Calculated properties

TiCr5Ga2 (space group P-4m2) | OFR2 | DOS near EF (about ±0.2 eV) 0.734 states/eV per atom
La₂Pd₂Ag (space group Cmmm, #65) | SCAN | DOS near EF (about ±0.2 eV) 0.623 states/eV per atom
Nb₂Rh (space group Fmmm, #69) | HISS | DOS near EF (about ±0.2 eV) 0.762 states/eV per atom | mean Fermi speed 5.127 10⁵ m/s | Voigt–Reuss–Hill shear modulus 44.63 GPa | VRH Young's modulus 125.5 GPa | Hill-averaged Poisson ratio 0.407 | longitudinal sound velocity vl (polycrystalline) 5.377 km/s
ZnFe₂Se₄ (space group C2/m, #12) | DFT (PBEsol) | DOS near EF (about ±0.2 eV) 0.532 states/eV per atom | spin polarization P close to the Fermi level 7.30 % | Voigt–Reuss–Hill shear modulus 22.07 GPa | VRH Young's modulus 60.58 GPa | largest atomic spin magnetic moment 1.010 μ_B | Hill-averaged Poisson ratio 0.373
Ta2B (space group I4/mcm), +3% biaxial strain in the (001) plane | r2SCAN meta-GGA | DOS near EF (about ±0.2 eV) 0.466 states/eV per atom | strain energy per atom 36.48 meV atom⁻¹ | average in-plane stress (σxx + σyy)/2 (tensile > 0) 14.07 GPa
La₄ZnAg₅ (space group Amm2, #38) | r2SCAN meta-GGA | DOS near EF (about ±0.2 eV) 0.759 states/eV per atom | Voigt–Reuss–Hill shear modulus 15.71 GPa | VRH Young's modulus 42.77 GPa | Hill-averaged Poisson ratio 0.361 | longitudinal sound velocity vl (polycrystalline) 3.120 km/s | vt (polycrystal) 1.455 km/s
IrCoNi₂Al₄ (space group I4mm, #107) | r2SCAN meta-GGA | DOS near EF (about ±0.2 eV) 0.516 states/eV per atom | Voigt–Reuss–Hill shear modulus 71.97 GPa | VRH Young's modulus 192.4 GPa | elastic stiffness coefficient c11 330.4 GPa | elastic stiffness coefficient c12 74.54 GPa | elastic stiffness coefficient c13 185.5 GPa
Ag5Au2 (space group C2/m), +2% biaxial strain in the (100) plane | SCAN+rVV10 | DOS near EF (about ±0.2 eV) 0.261 states/eV per atom